First-principles data

freestanding HfO2 membrane with (011) faces and 8 cation layers, derived from the polar oIII polymorph (Pca2_1), P ∥ c, 1 × (O → 2 F) per face, 37 Å² cell by r2SCAN on r2SCAN+rVV10 geometries (remark: not checked against measurements; includes the effect of the field from its faces' net charge; it may have no barrier to the lower form; only metastable) -> area-normalized excess energy ΔE/2A (average of both faces, relative to the crystal and free HF and H2O at 0 K) 0.566 J m⁻², E − E_ref (ref.: bulk monoclinic P21/c with isolated HF and H2O at 0 K) 225.7 meV per cation
single Rh adatom on α-cristobalite SiO2(101) with 4.9 Cl per nm², no chemical reaction with the support by HSE06+D3(BJ)//r2SCAN+rVV10 (remark: the same calculation in r2SCAN+rVV10 missed its lab check; rests on an intact structure that is metastable against reacting with the surface) -> adatom binding energy E_b, free-atom reference (positive = bound) 1.23 eV
the reaction Ir(cyclo[C(CHCH3)CHCHCHCH])(cod)* → Ir(cod)* + cyclo[C(CHCH3)CHCHCHCH]* on Si-terminated IrSi(011) (axes b < a < c), cod: 1,5-cyclooctadiene by harmonic transition-state theory on optB88-vdW//rev-vdW-DF2 (remark: the same calculation in rev-vdW-DF2 missed its lab check on barriers; no saddle was found on the path) -> log10 of the forward rate constant in s⁻¹ at 200 °C 11.0, log10 of the forward rate constant in s⁻¹ at 300 °C 11.5, log10 of the forward rate constant in s⁻¹ at 400 °C 11.9, log10 of the reverse rate coefficient in s⁻¹ per surface site at 300 °C, for unit coverages of the reacting species 2.0
MoH(O)2F···AlH2F product complex formed by gas-phase ligand exchange between MoO2F2 and AlH3, 2S+1 = 1 by PW6B95-D3(BJ)//ωB97X-D3(BJ) (remark: not checked against measurements) -> ΔH(298 K) relative to separated reactants -220.3 kJ mol⁻¹
gaseous Hf(NMe2)2(OH), name: bis(dimethylamido)(hydroxo)hafnium by PBE0-D3(BJ)//ωB97X-D3(BJ) (remark: not checked against measurements) -> IE_v 5.81 eV, adiabatic ionisation energy 5.57 eV, electron affinity (vertical) 0.09 eV, adiabatic electron affinity EA_ad 0.22 eV, VDE (anion) 0.47 eV
gas-phase electron-impact dissociative ionization InF3(CO) + e⁻ → F⁺ + InF2(CO) + 2e⁻ by B2GP-PLYP-D3(BJ)//ωB97X-D3(BJ) (remark: not checked against measurements) -> thermodynamic threshold energy at 0 K 21.94 eV
a-In-Ga-O (In:Ga = 1:1) containing an H_i defect, charge 0, hydroxyl O bonded to Ga at 2.15 and 2.17 Å and In at 2.31 Å, next O at 2.16 Å from H by r2SCAN (remark: a learned potential made the glass) -> bond length d(O-H) 0.968 Å, Bader charge of the hydrogen atom 0.55 e
Al termination of CsCl-type NiAl(100) with atomic Ta adsorbed at a coverage of one atom per cell, slab cell with in-plane area A = 131 Å^2 by r2SCAN + Boltzmann transport (remark: this method missed its lab check on pure metals) -> drift-momentum loss fraction 1 − p on electron scattering (specular = 0) 0.375, slope of film resistivity versus inverse thickness per surface, thick-film limit 4.27 μΩ cm nm, diffuse scattering cross section per defect 46.3 Å², excess ρ·t over the clean surface for a normalized defect density of 1 nm⁻² 5.27 μΩ cm nm
wurtzite GaN with In on 16.7% of the cation sites, stress-free, one quasi-random Ga40In8N48 cell by PBEsol (remark: the same calculation in r2SCAN+rVV10 missed its lab check) -> high-frequency relative permittivity ε_∞ perpendicular to c 6.29, ε_∞,∥ 6.50
isolated slab of 6 cation layers cleaved from bulk α-Al2O3 (corundum, R-3c) along the (11-20) plane, hkl in the 4.8 × 4.8 × 13.0 Å cell setting, 2 NH3/36 Å² adsorbed on each face by LDA on r2SCAN+rVV10 geometries (remark: not checked against measurements) -> surface energy γ (mean of both faces, relative to the crystal and free NH3 at 0 K) 0.54 J m⁻², 0 K formation energy E_f relative to bulk corundum (R-3c) and NH3(g) 100.3 meV per cation, ΔE per adsorbed NH3 with respect to the clean film (negative when adsorption is favored) -2.065 eV
amorphous In-Ga-Zn-O (In:Ga:Zn = 3:1:1), O atom (neighbours Zn at 1.95 Å (which has 4 O), In at 2.04 Å (4 O), In at 2.11 Å (6 O); 3.3 Å from the defect) at an O vacancy (charge +1; the missing O was bonded to 2 In and 1 Ga; nearest metals Ga at 1.8 Å, In at 2.0 Å, In at 2.9 Å, In at 3.3 Å and Zn at 3.3 Å) by r2SCAN (remark: a learned potential made the glass; this form is never the stable one in HSE06) -> spin-up minus spin-down s-electron count in the atomic PAW sphere 0.004 electrons, n_p↑ − n_p↓ within the atomic PAW sphere 0.041 electrons
the gas-phase dissociative electron attachment e⁻ + WF5(OSiMe3) → WF4(OSiMe3) + F⁻ by PBE0-D3(BJ)//ωB97X-D3(BJ) (remark: not checked against measurements) -> thermodynamic threshold energy at 0 K 1.74 eV
gas-phase ion-pair formation e⁻ + SnCl2(thf) → SnCl(thf)⁺ + Cl⁻ + e⁻, thf: tetrahydrofuran by PBE0-D3(BJ)//ωB97X-D3(BJ) (remark: not checked against measurements) -> thermodynamic threshold energy at 0 K 6.47 eV
gaseous Si(OSiH3)3(OCH2CH3) by ωB97X-D3(BJ) -> electric dipole moment 1.65 D
the fcc Cu(111) / 1 atomic plane of hcp Ti(0001) / fcc Cu(111) junction, listed from the bottom up, matched at 4:3:4 surface cells, strained by up to 0.4%, each crystal's close-packed rows turned from the last one's by 30° then 30°, the two leads twinned by LDA + Landauer transport (remark: the same calculation in r2SCAN missed its lab check on sharp joins of pure metals; an idealized interface; a layer is distorted or partly rebuilt; its magnetic state is unsure) -> RA_↑ 1.90 fΩ m², RA_↓ 1.90 fΩ m²
gas-phase electron-impact dissociative ionization RuH2Cl + e⁻ → H⁺ + RuHCl + 2e⁻ by CCSD(T)//ωB97X-D3(BJ) (remark: not checked against measurements; a species has a lower, rearranged form; a ground state's spin is unsure) -> thermodynamic threshold energy at 0 K 16.09 eV
reaction Mo(CH2CHCH2)Cp(CO)2* → Mo(cyclo[CCHCHCHCH])(CH2CHCH2)(CO)2* + H* on Mo(110) precovered with 1.7 CH2CHCH2 per nm², 1.75 nm² surface supercell by harmonic transition-state theory on r2SCAN+rVV10//rev-vdW-DF2 (remark: the same calculation in rev-vdW-DF2 missed its lab check on clean surfaces' barriers; may be too fast, as any rise to the separated fragments isn't counted) -> log10 of the unblocked reaction probability per gas-surface encounter at 300 °C (no blocking by the layer) 0.0
bare W(110), C atom (bonded to O, and to 4 W of the surface) of intact adsorbed CO, coverage 0.88 per nm² by r2SCAN+rVV10 -> length of the C–O bond 1.26 Å, closest C–W contact distance to the surface 1.99 Å, length of the longest bond from carbon to surface tungsten 2.70 Å, perpendicular height above the outermost heavy atom of the adsorbate-free substrate 1.4 Å
tantalum- and nitrogen-doped tetragonal HfO2 (space group P42/nmc) with Ta on 3.12% of the cation sites and N on 1.56% of the anion sites, cell and ions relaxed to zero stress, single Hf31TaO63N SQS cell by HSE06 on r2SCAN+rVV10 geometries (remark: not checked against measurements; the tetragonal cell is distorted, and is tetragonal only on average) -> energy of the highest filled state with respect to the polar Pca2_1 phase's, with the anions as the alignment reference -0.24 eV, conduction band minimum relative to that of the polar Pca21 phase (aligned at the anions) 0.14 eV
amorphous In-Ga-Zn-O (In:Ga:Zn = 4:1:1), In atom (bonded to 5 O at 2.06 to 2.29 Å), sample 2, generated by quenching, no defect introduced by r2SCAN (remark: such values missed their lab check, which had only other elements; a learned potential made the glass; the sign means little, as η is near 1) -> ¹¹⁵In nuclear quadrupole coupling constant (C_Q) -130 MHz, electric field gradient asymmetry parameter 0.93
amorphous SiN:H containing 20 at.% hydrogen (modeled as Si44N62H26), reaction Si-H + HBr → Si-Br + H2 of one molecule with one Si-H bond, for a single 1.48 Å bond chosen for its low-energy transition state, bond lengths at the attacked atom Si–H 1.48 Å and Si–N 1.74, 1.75 and 1.78 Å, departing H bound to 1 Si by PBE0-D3(BJ) on r2SCAN+rVV10 geometries (remark: not checked against measurements; the glass is a bond-switching model) -> energy of the pre-reaction complex relative to the gas-phase molecule and the bare glass -0.79 eV
clean Si(111)-2×2 with adatoms, band of the symmetric Sn-H stretch of SnH3 bonded to Si (one mode per cell) at the reacting site after the step SnH4(g) → SnH3* + H* (at an adatom and the nearest rest atom (bare Si and bare Si)), 1.5 nm² cell by r2SCAN+rVV10 (remark: the product may have lower forms) -> average length of the stretching bonds 1.713 Å, interatomic force constant along the bond axis, from the Cartesian Hessian 12.5 eV/Å²
(O2)_i in amorphous In–Ga–Zn–O (In:Ga:Zn = 1:3:2), adjacent to a void, where the charge 0 state is a triplet O2 molecule with no metal bound to either O by HSE06 (remark: a learned potential made the glass; not checked against measurements, and a related check on crystals missed; one site in one model) -> U_eff 0.28 eV
ScAl in Pm-3m, H trapped at a vacancy of Sc by PBEsol on rescaled r2SCAN geometries (remark: not checked against measurements) -> common logarithm of the vacancy content per matrix atom that puts half of the H in H–vacancy complexes at 100 °C -1.6, common logarithm of the vacancy content per matrix atom that puts half of the H in H–vacancy complexes at 400 °C -1.3, common logarithm of the vacancy content per matrix atom that puts half of the H in H–vacancy complexes at 800 °C -1.1